First-principles data

* Mg<sub>2</sub>Ti<sub>3</sub>O<sub>8</sub> in #2, gap: G0W0, wavelength: 589, thickness: 500: an independent-particle absorption spectrum (r2SCAN, shifted to G0W0's gap) calculated absorption onset relative to the band gap 0.17 eV, refractive index at 589 nm 2.08, 589 nm birefringence 0.217
* Lu3SbTe2 in P-3m1: r2SCAN meta-GGA transport spin polarisation P<sub>t</sub> (negative for minority spin) 0.00 %, smallest principal plasma frequency 2.50 eV, maximum plasma frequency over all directions 3.62 eV, ρλ figure of merit 26.4 10⁻¹⁶ Ω m², product of bulk resistivity and mean free path along the most favourable axis 22.5 10⁻¹⁶ Ω m², worst-axis ρλ product 40.1 10⁻¹⁶ Ω m²
* KCu6Se2 in P4/mmm: r2SCAN meta-GGA rigidity modulus 24 GPa, E 62 GPa
* germanium(IV) selenide (GeSe<sub>2</sub>) in #137: HSEsol net magnetic moment μ 0.0 μ_B/atom